Simulation summary

CaYIr₄ [F4̄3m] by DFT-LDA => calculated band gap E_g 0.00 eV
Ba2Au [P-3m1] by DFT (PBEsol) => lowest optical phonon frequency at Γ (imaginary shown as negative) 61.80 cm⁻¹, basal-plane resistivity due to electron-phonon scattering at 300 K 32.63 μΩ-cm, phonon resistivity ρ_ph parallel to c at T = 300 K 31.48 μΩ-cm, electron-phonon interaction constant lambda 0.293, electron mean free path at 300 K 8.341 nm
AuRhIn2 [P4/mmm], on the lattice of IrRhIn2 by optB86b-vdW => average DOS within approximately ±0.2 eV of the Fermi level 0.399 states/eV per atom, mean Fermi speed 7.508 10⁵ m/s
Ta₂VC₃ [P3̄m1] by DFT (PBEsol) => ρλ figure of merit for basal-plane transport 8.787 10⁻¹⁶ Ω m², c-axis resistivity scaling figure of merit (ρ_0λ) 9.030 10⁻¹⁶ Ω m², VRH Poisson's ratio 0.229, longitudinal wave velocity of the polycrystalline aggregate 7.167 km s⁻¹, polycrystalline shear wave velocity 4.249 km s⁻¹, elastic Debye temperature θ_D 644.9 K